Simulation summary

We ran RPBE//rev-vdW-DF2 on Si$_2$H$_6$ on (CH$_3$)$_3$CN-precovered Mo(110) (1.7 (CH$_3$)$_3$CN/nm²) (lateral cell area: 1.75 nm²) (remark: the same calculation in rev-vdW-DF2 missed its lab check on clean surfaces; an adsorbed state may be short-lived; only a state on top of the layer, and a chemisorbed one may have been missed; it may split as it lands) and found that its adsorption energy, with more negative values meaning stronger binding is 0.22 eV. We ran transition-state theory on HSE06-D3(BJ)//r2SCAN+rVV10 on the reaction F* + H* → HF(g) (recombinative desorption) at neighbouring atoms of two dimers in one row (Si-F and Si-H) on otherwise adsorbate-free Si(001)-(2×1) (lateral cell area of 2.36 nm²) (remark: r2SCAN+rVV10 missed its lab check on barriers; the products lie above the transition state) and found that its lg(k/s⁻¹) at 400 °C is -7.3, its lg(k/s⁻¹) at 600 °C is -2.6, its lg(k/s⁻¹) at 800 °C is 0.3 and its lg(k/s⁻¹) at 1000 °C is 2.3. We ran ωB97M-V//ωB97X-D3(BJ) on the gas-phase dissociation MoSCl3⁻ → MoCl3 + S⁻ (remark: not checked against measurements; unsure, as CCSD(T) disagrees) and found that its dissociation energy at 0 K is 4.90 eV. When the reaction SiFI3* → SiFI2* + I* on Ni/Si-terminated NiSi(111) is calculated with rev-vdW-DF2 (remark: not checked against measurements), the ΔE$_{rxn}$ (species adsorbed separately) is -1.80 eV. We ran r2SCAN meta-GGA on phosphorus at the fluorine position in CaF$_2$ (space group Fm-3m, No. 225) and found that its shortest P–F separation, defect charge +1 is 1.75 angstrom, its displacement of P from the lattice site in charge state +1 is 0.44 angstrom, its shortest P–F separation, defect charge 0 is 1.92 angstrom, its displacement of P from the lattice site in charge state 0 is 0.35 angstrom, its shortest P–Ca separation, defect charge -1 is 2.54 angstrom and its displacement of P from the lattice site in charge state -1 is 0.01 angstrom. When the initial uptake of MoCl5 after the inhibitor aniline (100 Pa; a layer with a one-molecule gap in each cell wherever it stays) on bare Co(0001) surface relative to amorphous SiO$_2$ with 4.1 OH nm⁻² (at 10 Pa precursor) is calculated with transition-state theory on optB88-vdW//r2SCAN+rVV10 (no better than guessing on published processes) (remark: r2SCAN+rVV10 missed its lab check on sticking probabilities; first steps on ideal surfaces, not a film's selectivity; one patch of a glass that a learned potential made; the slab has a lower form; this approach missed its lab check on selectivity; uptake on Co(0001) may be too high; uptake on SiO2 may be too low), the log10 of the ratio of the uptake rate on Co(0001) to that on SiO$_2$ at 250 °C is 0.0, the log10 of the ratio of the uptake rate on Co(0001) to that on SiO$_2$ at 400 °C is 0.4 and the log10 of the ratio of the uptake rate on Co(0001) to that on SiO$_2$ at 550 °C is 1.0. We ran r2SCAN+rVV10 on t-phase ZrO$_2$ (P42/nmc) with 6.25% Sc (cation-site basis) and 1.56% compensating O vacancies (O-site basis) (epitaxially strained to the (001) plane of the polar phase at 0% biaxial strain, in its own lowest-energy orientation, single Zr$_{30}$Sc$_2$O$_{63}$ SQS) and found that its mass density is 5.895 g/cm^3 and its effective polar phonon frequency is 206 cm⁻¹. When a pair of neutral Ca atoms in vacuum (lowest electronic state found, head-on collision, vs. center-of-mass energy) is calculated with scalar-relativistic PBE0 (remark: not checked against measurements), the minimum internuclear distance at a collision energy of 1000 eV is 0.4778 angstrom and the minimum internuclear distance at a collision energy of 3000 eV is 0.3123 angstrom. We ran DFT (PBEsol) on IrAl (CsCl prototype), Σ3 (112)[1-10] symmetric tilt grain boundary, Si on Al site (A = 0.88 nm² per solute) (remark: not checked against measurements) and found that its segregation energy at the most stable site, relative to a substitutional site in bulk IrAl (negative = favorable segregation) is -0.45 eV. We ran optB88-vdW//r2SCAN+rVV10 on the reaction O-H* + Ru(EtCp)2 → O-Ru(EtCp)* + EtCpH (Ru(EtCp)2 = bis(ethylcyclopentadienyl)ruthenium) at a full inhibitor layer of acetic acid (bound by AcOH + OH* → C2H3O2* + H2O; 5.7 per nm²), less one molecule per cell, on native cobalt oxide, modelled as wurtzite CoO(0001) with 5.7 bridging OH/nm² (slab cell with a surface area of 1.40 nm²) (remark: not checked against measurements; this method nearly closes the oxide's gap) and found that its adsorbed-product state energy with respect to the isolated reactants is 0.55 eV and its reaction energy to the fully separated products, referenced to the separated reactants is 1.23 eV. We ran HSE06 on r2SCAN geometries on a Zn atom (bonded to 4 O at 1.96 to 2.01 Å) in amorphous In-Ga-Zn oxide (In:Ga:Zn = 2:1:3) (defect-free, quenched sample 1) (remark: such values missed their lab check; a learned potential made the glass) and found that its ⁶⁷Zn C_Q is -11.0 MHz. When tricarbonyl(2,3-dimethylbutadiene)ruthenium adsorbed on bare W(110) (coverage 0.88 per nm², reacted: split into RuC8H10O2 (on W) and CO (on W), 1 Ru-C bond opened) is calculated with vdW-DF2 (remark: the same calculation in r2SCAN+rVV10 missed its lab check; other products may be lower), the reactive chemisorption energy, gas-phase reference (negative = exothermic) is -3.11 eV. When silicon-doped ZrO$_2$, monoclinic P21/c polymorph, 6.25% cation-site doping (epitaxially strained to the (111) plane of the polar phase at 0% biaxial strain, in its own lowest-energy orientation, single Zr$_{30}$Si$_2$O$_{64}$ SQS) is calculated with r2SCAN+rVV10 (remark: the monoclinic phase is strongly distorted), the mean q$_B$(Si) is 3.29 e, the mean q$_B$(Zr) is 2.69 e and the mean q$_B$(O) is -1.36 e. We ran RPBE//r2SCAN+rVV10 on the removal of one surface atom as GeCl4(g) on bare buckled-dimer Ge(100), p(2×2) cell, following chlorine adsorption to 12.5 × 10¹⁴ cm⁻² (A = 1.28 nm² per surface cell) (remark: not checked against measurements; a rebuilt layer, which a real surface needn't reach; an upper bound) and found that its lowest-energy removal cost among the sites examined, any ligands taken off the surface is 0.35 eV. When layered hexagonal GaN co-doped with 4.17 cat% Mg and 4.17 cat% Hf, held flat (fully relaxed, single Ga$_{44}$Mg$_2$Hf$_2$N$_{48}$ SQS) is calculated with DFT (PBEsol) (remark: not checked against measurements), the ΔE relative to wurtzite is 396.3 meV per formula unit. When WAl$_5$ (space group P6$_3$22, No. 182) is calculated with r2SCAN with spin–orbit coupling (remark: not checked against measurements), the electron-phonon coupling strength λ is 0.169, the λ$_{tr}$ along the a axis is 0.164, the λ$_{tr}$ along the c axis is 0.181 and the logarithmic average phonon frequency ω$_{log}$ is 25.7 meV.